Calculated properties

PBE0-D3(BJ)//ωB97X-D3(BJ) run on the gas-phase protolysis VOCl3 + HI → VOCl2I + HCl (remark: the same calculation in ωB97M-V missed its lab check on transition metals' reaction enthalpies) finished: ΔH of reaction at 298 K = -1.7 kJ/mol
PBE0-D3(BJ)//ωB97X-D3(BJ) run on the gas-phase ligand exchange TaH(CH3O)4 + BH3 → TaH2(CH3O)3 + BH2OCH3 (remark: not checked against measurements) finished: ΔH of reaction at 298 K = -10.6 kJ/mol
r2SCAN-D4//ωB97X-D3(BJ) run on gas-phase oxidative addition Ru(chd)(CO)2 + GeH4 → RuH(GeH3)(chd)(CO)2, chd: 1,3-cyclohexadiene (remark: the same calculation in ωB97M-V missed its lab check on transition metals' reaction enthalpies; a species has a lower, rearranged form) finished: ΔH of reaction at 298 K = -102.7 kJ/mol
ωB97M-V//ωB97X-D3(BJ) run on the gas-phase ligand exchange WH2Cp2 + SiCl4 → WHCp2Cl + SiHCl3 (remark: not checked against measurements) finished: ΔH of reaction at 298 K = 22.1 kJ/mol, Gibbs free energy change for the reaction at 100 °C and 1 bar = 16.1 kJ/mol, Gibbs free energy change for the reaction at 200 °C and 1 bar = 14.6 kJ/mol, Gibbs free energy change for the reaction at 300 °C and 1 bar = 13.2 kJ/mol, Gibbs free energy change for the reaction at 400 °C and 1 bar = 11.9 kJ/mol
CCSD(T)//ωB97X-D3(BJ) run on gas-phase silylation reaction InCl3 + Si2Cl6 → In(SiCl3)Cl2 + SiCl4 (remark: not checked against measurements) finished: ΔH of reaction at 298 K = -20.9 kJ/mol
ωB97M-V//ωB97X-D3(BJ) run on gas-phase oxidative-addition pathway from RuH2(PF3)3 + SiH2Cl2 to RuH3(SiHCl2)(PF3)3 (remark: this method missed its lab check on transition metals' reaction enthalpies) finished: ΔH of reaction at 298 K = -137.3 kJ/mol, Gibbs free energy change for the reaction at 100 °C and 1 bar = -65.5 kJ/mol, Gibbs free energy change for the reaction at 200 °C and 1 bar = -45.2 kJ/mol, Gibbs free energy change for the reaction at 300 °C and 1 bar = -24.9 kJ/mol, Gibbs free energy change for the reaction at 400 °C and 1 bar = -4.7 kJ/mol
PW6B95-D3(BJ)//ωB97X-D3(BJ) run on gas-phase ligand exchange Ni(acac)2 + SiH(CH3)3 → NiH(acac) + Si(CH3)3(OC(CH3)(CHC(CH3)(O))), acac: acetylacetonate (remark: not checked against measurements; a ground state's spin is unsure) finished: ΔH of reaction at 298 K = 119.6 kJ/mol
r2SCAN-D4//ωB97X-D3(BJ) run on ScBr2I + HI → ScBrI2 + HBr (gas-phase protonolysis) (remark: the same calculation in ωB97M-V missed its lab check on transition metals' reaction enthalpies) finished: ΔH of reaction at 298 K = 11.9 kJ/mol
r2SCAN-D4//ωB97X-D3(BJ) run on the gas-phase abstraction Pt(acac)2 + NH2 → Pt(CH3C(O)CHC(CH2)O)(acac) + NH3, acac: acetylacetonate (remark: the same calculation in ωB97M-V missed its lab check on transition metals' reaction enthalpies) finished: ΔH of reaction at 298 K = -61.5 kJ/mol
CCSD(T)//ωB97X-D3(BJ) run on Al(CH3O)(CH3)Cl + CH3OH → Al(CH3O)2Cl + CH4 (gas-phase protonolysis) finished: ΔH of reaction at 298 K = -124.5 kJ/mol
PW6B95-D3(BJ)//ωB97X-D3(BJ) run on the gas-phase reaction MoCp2 + cyclo[NHSiH2NHSiH2] → MoH(cyclo[NSiH2NHSiH2])Cp2, second reactant: a molecular model of a silazane ring of two Si; surface modeled: silicon nitride (remark: not checked against measurements; a structure keeps a stray imaginary mode) finished: ΔH of reaction at 298 K = -91.7 kJ/mol
r2SCAN-D4//ωB97X-D3(BJ) run on the gas-phase ligand exchange SiH2I2 + SiF4 → SiHFI2 + SiHF3 (remark: not checked against measurements) finished: ΔH of reaction at 298 K = 13.2 kJ/mol
CCSD(T)//ωB97X-D3(BJ) run on Hf(OH)3Cl + H2O → Hf(OH)4 + HCl (gas-phase protonolysis) (remark: the same calculation in ωB97M-V missed its lab check on transition metals' reaction enthalpies) finished: ΔH of reaction at 298 K = 37.8 kJ/mol
PW6B95-D3(BJ)//ωB97X-D3(BJ) run on gas-phase ligand exchange between HfI4 and In(CH3)3 to form Hf(CH3)I3 and In(CH3)2I (remark: not checked against measurements) finished: ΔH of reaction at 298 K = -8.5 kJ/mol
r2SCAN-D4//ωB97X-D3(BJ) run on gas-phase silylation NiCp(NO) + SiH4 → Ni(SiH3)(NO) + CpH (remark: not checked against measurements; spin-contaminated) finished: ΔH of reaction at 298 K = 212.7 kJ/mol
PW6B95-D3(BJ)//ωB97X-D3(BJ) run on gas-phase reaction Mo(CO)5 + SiH(OSiH3)3 → MoH(Si(OSiH3)3)(CO)5, second reactant: a molecular model of a hydride; surface modeled: silica (remark: not checked against measurements; the bond is only partly broken in the product) finished: ΔH of reaction at 298 K = -73.0 kJ/mol
PBE0-D3(BJ)//ωB97X-D3(BJ) run on gas-phase abstraction Si(CH3)3(N(CH3)2) + Br → Si(CH3)3(N(CH2)(CH3)) + HBr finished: ΔH of reaction at 298 K = 7.0 kJ/mol
PW6B95-D3(BJ)//ωB97X-D3(BJ) run on gas-phase oxidative-addition pathway from Co(CH2CHCH2)(CO)2 + SiH2Cl2 to Co(CH2CHCH2)(SiH2Cl)Cl(CO)2 (remark: the same calculation in ωB97M-V missed its lab check on transition metals' reaction enthalpies; a species has a lower, rearranged form; the path may end in a higher isomer of the product) finished: ΔH of reaction at 298 K = 14.2 kJ/mol
PW6B95-D3(BJ)//ωB97X-D3(BJ) run on gas-phase protolysis Pt(CH3)2(cod) + HN(CH3)2 → Pt(N(CH3)2)(CH3)(cod) + CH4, cod: 1,5-cyclooctadiene (remark: the same calculation in ωB97M-V missed its lab check on transition metals' reaction enthalpies) finished: ΔH of reaction at 298 K = -7.4 kJ/mol
PBE0-D3(BJ)//ωB97X-D3(BJ) run on gas-phase ligand exchange between RhCl(CO)2 and SiF4 to form RhF(CO)2 and SiClF3 (remark: not checked against measurements) finished: ΔH of reaction at 298 K = 117.9 kJ/mol
PW6B95-D3(BJ)//ωB97X-D3(BJ) run on gas-phase oxidative addition Ir(hfac)(CO)2 + HCl → IrH(hfac)Cl(CO)2, hfac: hexafluoroacetylacetonate (remark: the same calculation in ωB97M-V missed its lab check on transition metals' reaction enthalpies) finished: ΔH of reaction at 298 K = -31.6 kJ/mol
CCSD(T)//ωB97X-D3(BJ) run on abstraction reaction RuOF4 + GeH3 → RuOF3 + GeH3F in the gas phase (remark: the same calculation in ωB97M-V missed its lab check on transition metals' reaction enthalpies) finished: ΔH of reaction at 298 K = -242.0 kJ/mol
r2SCAN-D4//ωB97X-D3(BJ) run on Nb(CH3)3Cl2 + HI → Nb(CH3)3ClI + HCl (gas-phase protonolysis) (remark: the same calculation in ωB97M-V missed its lab check on transition metals' reaction enthalpies) finished: ΔH of reaction at 298 K = 21.5 kJ/mol
PW6B95-D3(BJ)//ωB97X-D3(BJ) run on abstraction reaction Zn(CH3)2 + NH2 → Zn(CH2)(CH3) + NH3 in the gas phase finished: ΔH of reaction at 298 K = -25.6 kJ/mol
r2SCAN-D4//ωB97X-D3(BJ) run on the gas-phase oxidative addition Cu(acac) + H2O → CuH(acac)(OH), acac: acetylacetonate (remark: the same calculation in ωB97M-V missed its lab check on transition metals' reaction enthalpies; a species has a lower, rearranged form) finished: ΔH of reaction at 298 K = 19.3 kJ/mol
ωB97M-V//ωB97X-D3(BJ) run on gas-phase ligand substitution of Sn(CH3)4 with SiH3N(CH3)2, giving Sn(N(CH3)2)(CH3)3 and releasing SiH3CH3 (remark: not checked against measurements) finished: ΔH of reaction at 298 K = 30.6 kJ/mol, Gibbs free energy change for the reaction at 100 °C and 1 bar = 31.3 kJ/mol, Gibbs free energy change for the reaction at 200 °C and 1 bar = 31.8 kJ/mol, Gibbs free energy change for the reaction at 300 °C and 1 bar = 32.3 kJ/mol, Gibbs free energy change for the reaction at 400 °C and 1 bar = 32.9 kJ/mol
PW6B95-D3(BJ)//ωB97X-D3(BJ) run on gas-phase ligand exchange between HfH2F2 and SiH4 to form HfH3F and SiH3F (remark: not checked against measurements) finished: ΔH of reaction at 298 K = 120.0 kJ/mol
r2SCAN-D4//ωB97X-D3(BJ) run on the gas-phase protolysis HfCl3I + HI → HfCl2I2 + HCl (remark: the same calculation in ωB97M-V missed its lab check on transition metals' reaction enthalpies) finished: ΔH of reaction at 298 K = 18.0 kJ/mol
ωB97M-V//ωB97X-D3(BJ) run on SiBr3NH2 + NH3 → SiBr2(NH2)2 + HBr (gas-phase protonolysis) finished: ΔH of reaction at 298 K = 6.1 kJ/mol, Gibbs free energy change for the reaction at 100 °C and 1 bar = 9.1 kJ/mol, Gibbs free energy change for the reaction at 200 °C and 1 bar = 9.4 kJ/mol, Gibbs free energy change for the reaction at 300 °C and 1 bar = 9.4 kJ/mol, Gibbs free energy change for the reaction at 400 °C and 1 bar = 9.2 kJ/mol
r2SCAN-D4//ωB97X-D3(BJ) run on the gas-phase ligand exchange Rh(acac)(cod) + AlCl3 → Rh(cod)Cl + Al(acac)Cl2, acac: acetylacetonate, cod: 1,5-cyclooctadiene (remark: not checked against measurements) finished: ΔH of reaction at 298 K = -84.2 kJ/mol
r2SCAN-D4//ωB97X-D3(BJ) run on gas-phase ligand exchange between SnHCl and AlH3 to form SnH2 and AlH2Cl (remark: not checked against measurements) finished: ΔH of reaction at 298 K = -26.9 kJ/mol
ωB97M-V//ωB97X-D3(BJ) run on gas-phase ligand exchange Al(CH3)2Cl + Si(CH3)3(N(CH3)2) → Al(N(CH3)2)(CH3)2 + SiCl(CH3)3 (remark: not checked against measurements) finished: ΔH of reaction at 298 K = 18.5 kJ/mol, Gibbs free energy change for the reaction at 100 °C and 1 bar = 25.0 kJ/mol, Gibbs free energy change for the reaction at 200 °C and 1 bar = 26.3 kJ/mol, Gibbs free energy change for the reaction at 300 °C and 1 bar = 27.6 kJ/mol, Gibbs free energy change for the reaction at 400 °C and 1 bar = 28.7 kJ/mol